Computed values

Q: What does B3LYP-D4/C-PCM with 12 explicit outer waters give for [B(C2O4)(OH)2]⁻(aq) (tetrahedral, singlet, ligand bound by 2 carboxyl O; ligand, in any protonation state: oxalate)?
A: The mean B–O_carboxyl distance is 1.542 Å, the average B–OH bond length is 1.423 Å, the number of H-bonds donated to outer-shell waters is 2 and the number of hydrogen bonds donated to the solute by outer-shell water molecules is 5.